Calculated properties

[r²SCAN+rVV10] OH-terminated α-cristobalite SiO2(101), 4.9 single SiOH/nm², reaction Mg-O-H* + HfCl4 → Mg-O-HfCl3* + HCl (next cycle's ligand exchange; following O-H* + MgCp2 → O-Mg(C5H5)* + CpH and then O-Mg(C5H5)* + H2O → O-Mg(OH)* + CpH; the grafted Mg is bonded to two O and one OH of the surface), 1.63 nm² cell (remark: other bonds change too; the reference surface relaxed to a lower form): Bader charge of the reacting O atom at the transition state = -1.31 e, Bader charge of the reacting H atom at the transition state = 0.36 e, Bader charge of the reacting Hf atom at the transition state = 2.44 e, Bader charge of the reacting Cl atom at the transition state = -0.40 e